Simulation summary

1. HfSiO4 (space group Pnc2), on the lattice of SiGeO4: DFT (PBEsol) mean electronic dielectric constant ε∞ 4.376, directionally averaged long-wavelength refractive index 2.092 [measured: unstrained HfSiO4 (phase not stated): electronic permittivity 3.8]
2. wurtz-stannite Cu₂CdSiS₄, at a pressure of 10 GPa: HLE16 mean electronic dielectric constant ε∞ 5.342, directionally averaged long-wavelength refractive index 2.311
3. cubic Sr₂AlNbO₆ (strontium aluminum niobate) (space group No. 225), +1.6% axial strain in the [110] direction: r2SCAN+D3(BJ)-ATM mean electronic dielectric constant ε∞ 4.238, directionally averaged long-wavelength refractive index 2.059
4. triclinic ordered Hf₀.₂₅Zr₀.₇₅O₂ (space group No. 1): DFT (r2SCAN) mean electronic dielectric constant ε∞ 4.777, directionally averaged long-wavelength refractive index 2.186